langbeinite-type K2Ca2(SO4)3 (P213): calculated and measured properties

Density
- experiment: 2.615 g/cm³ (calcium langbeinite, cubic, high-temperature phase, above 184 C, X-ray)
- calculated, DFT-r2SCAN: 2.58 g/cm³